* clean (111) surface of copper, reaction HfCp(NMe2)3 → C11H22HfN3* + H* (by C-H scission; HfCp(NMe2)3 = (cyclopentadienyl)tris(dimethylamido)hafnium) at a full inhibitor layer of benzenethiol (bound by PhSH → C6H5S* + ½ H2; 5.4 per nm²), 1.48 nm² cell: rev-vdW-DF2//r2SCAN+rVV10 (remark: not checked against measurements; a surface atom is drawn up, over an unknown barrier; from a constrained structure, not a true saddle; its electronic state is in doubt) transition-state energy (relative to the separated reactants) 2.97 eV, activation barrier (from the adsorbed state) 3.58 eV, shift of the transition-state energy by the inhibitor (inhibited less uninhibited surface, each at its best site) 3.31 eV
* HfO$_{2}$:(Sc,Nb) in the polar Pca2₁ phase, on 12.5% and 12.5% of cation sites respectively, stress-free, one quasi-random Hf24Sc4Nb4O64 cell: DFT-HSE06 (remark: not checked against measurements) lattice constant a 5.234 Å, lattice constant b 5.006 Å, lattice constant c 5.043 Å
* amorphous InGaZnO4 (cooled at 270 K/ps), In atom (bonded to 6 O; 2.68 Å from the defect) at interstitial H (charge +1; as a hydroxyl; nearest metals Ga at 2.4 Å, Ga at 2.6 Å, In at 2.7 Å, In at 2.8 Å and Ga at 2.9 Å): DFT-r2SCAN (remark: not checked against measurements; a learned potential made the glass; without the cell's charged background, about 0.2 eV higher per unit of positive charge; with the core hole its sign may differ) initial-state In 1s binding-energy shift (relative to its element's mean in the defect-free film) 0.37 eV, initial-state In 1s binding-energy shift (relative to the same atom without the defect) 0.36 eV
* gaseous MoO(OMe)⁻, triplet, anion of: methoxooxomolybdenum: ωB97X-D3(BJ) shortest Mo-O distance (center to ligand) 1.705 Å, longest Mo-O distance (center to ligand) 1.918 Å, O-Mo-O angle 145 degrees
* one Al atom filling a single Co vacancy 3.8 Å beneath the Si-terminated (111) facet of CoSi$_{2}$: RPBE on rescaled rev-vdW-DF2 geometries (remark: the same calculation in rev-vdW-DF2 missed its lab check on pure metals; the thin clean slab is slightly more stable with its upper planes slid) substitution energy (Al taken from solid Al, Co returned to ferromagnetic solid Co) 2.32 eV
* 3R-MoS2 (R3m), Al on Mo's site: DD-RSH-CAM (remark: a charge may not be stable; this method missed its lab check) lowest stable charge -3 e
* MoCl$_{5}$ adsorption complex on clean Mo(110), coverage 0.89 per nm², intact: r2SCAN+rVV10 (remark: this method missed its lab check; at best metastable, as a reacted form is lower in r2SCAN+rVV10) adsorption energy (negative if bound) -6.78 eV
* alpha-tellurium dioxide, interstitial chlorine atom: DFT-HSE06 distance from the Cl atom to its nearest neighbour, O (charge +1) 1.68 Å, distance from the Cl atom to its nearest neighbour, O (charge -1) 2.56 Å